DFT results

According to r²SCAN+rVV10, Pca2₁ ZrO$_{2}$ with Ge on 6.25% and Sn on 6.25% of the cation sites (zero stress, single Zr$_{28}$Ge$_{2}$Sn$_{2}$O$_{64}$ SQS, single domain, axis 1 ∥ long axis, axis 3 ∥ P (fluorite reference)) (remark: not checked against measurements) has a 33 component of the piezoelectric stress tensor e of -2.71 C/m2, a 31 component of the piezoelectric stress tensor e of -3.51 C/m2, a 32 component of the piezoelectric stress tensor e of -2.83 C/m2, a 15 component of the piezoelectric stress tensor e of -0.48 C/m2 and a 24 component of the piezoelectric stress tensor e of 0.89 C/m2. At the r²SCAN+rVV10 level, Pca2₁ HfO$_{2}$ with La on 6.25% and P on 6.25% of the cation sites (zero stress, single Hf$_{28}$La$_{2}$P$_{2}$O$_{64}$ SQS, single domain, axis 1 ∥ long axis, axis 3 ∥ P (fluorite reference)) (remark: not checked against measurements; the polar phase is strongly distorted) shows a 33 component of the piezoelectric stress tensor e of -2.01 C/m2, a 31 component of the piezoelectric stress tensor e of -0.53 C/m2, a 32 component of the piezoelectric stress tensor e of -1.72 C/m2, a 15 component of the piezoelectric stress tensor e of 0.28 C/m2 and a 24 component of the piezoelectric stress tensor e of 0.11 C/m2. At the r²SCAN+rVV10 level, polar orthorhombic (Pca21) ZrO$_{2}$ with Al on 3.12% of the cation sites and Cl on 1.56% of the anion sites (zero stress, single Zr$_{31}$AlO$_{63}$Cl SQS, single domain, axis 1 ∥ long axis, axis 3 ∥ P (fluorite reference)) (remark: not checked against measurements) shows a 33 component of the piezoelectric stress tensor e of -1.82 C/m2, a 31 component of the piezoelectric stress tensor e of -2.04 C/m2, a 32 component of the piezoelectric stress tensor e of -2.08 C/m2, a 15 component of the piezoelectric stress tensor e of -0.33 C/m2 and a 24 component of the piezoelectric stress tensor e of 0.68 C/m2. At the r²SCAN+rVV10 level, ZrO$_{2}$:Na (Pca2₁, 6.25% cation-site substitution, 4.69% of O sites vacant for charge balance) (zero stress, single Zr$_{30}$Na$_{2}$O$_{61}$ SQS, single domain, axis 1 ∥ long axis, axis 3 ∥ P (fluorite reference)) (remark: not checked against measurements) shows a 33 component of the piezoelectric stress tensor e of -0.80 C/m2, a 31 component of the piezoelectric stress tensor e of -0.60 C/m2, a 32 component of the piezoelectric stress tensor e of -1.46 C/m2, a 15 component of the piezoelectric stress tensor e of 0.06 C/m2 and a 24 component of the piezoelectric stress tensor e of 0.62 C/m2. At the r2SCAN level, HfO$_{2}$:Pr (Pca2₁, 18.8% cation-site substitution, 4.69% of O sites vacant for charge balance) (zero stress, single Hf$_{26}$Pr$_{6}$O$_{61}$ SQS, single domain, axis 1 ∥ long axis, axis 3 ∥ P (fluorite reference)) (remark: not checked against measurements; the polar phase is strongly distorted) shows a 33 component of the piezoelectric stress tensor e of -0.77 C/m2, a 31 component of the piezoelectric stress tensor e of -1.15 C/m2, a 32 component of the piezoelectric stress tensor e of -0.65 C/m2, a 15 component of the piezoelectric stress tensor e of 0.06 C/m2 and a 24 component of the piezoelectric stress tensor e of 0.39 C/m2. At the PBEsol level, Ca/Ti co-substituted wurtzite GaN with cation-site fractions of 8.33% Ca and 8.33% Ti (single-domain (0001) epitaxial film, 0% biaxial strain, alloy modeled by one Ga$_{40}$Ca$_{4}$Ti$_{4}$N$_{48}$ SQS) (remark: not checked against measurements) shows a 33 component of the piezoelectric stress tensor e of 1.15 C/m2, a 31 component of the piezoelectric stress tensor e of -0.33 C/m2, a 15 component of the piezoelectric stress tensor e of -0.28 C/m2 and a substrate-clamped piezoelectric coefficient (e$_{31}$,f) of -0.74 C/m2. According to PBEsol, In/La co-substituted wurtzite AlN with cation-site fractions of 16.7% In and 16.7% La (unstressed single-domain crystal, disorder represented by a single Al$_{32}$In$_{8}$La$_{8}$N$_{48}$ quasirandom cell) (remark: not checked against measurements) has a 33 component of the piezoelectric stress tensor e of 1.30 C/m2, a 31 component of the piezoelectric stress tensor e of -0.61 C/m2, a 15 component of the piezoelectric stress tensor e of -0.53 C/m2 and a substrate-clamped piezoelectric coefficient (e$_{31}$,f) of -1.09 C/m2. According to LDA, Ca-doped wurtzite ZnS with Ca on 25% of cation sites (unstressed single-domain crystal, disorder represented by a single Zn$_{36}$Ca$_{12}$S$_{48}$ quasirandom cell) (remark: not checked against measurements) has a 33 component of the piezoelectric stress tensor e of 0.67 C/m2, a 31 component of the piezoelectric stress tensor e of -0.42 C/m2, a 15 component of the piezoelectric stress tensor e of -0.23 C/m2 and a substrate-clamped piezoelectric coefficient (e$_{31}$,f) of -0.71 C/m2.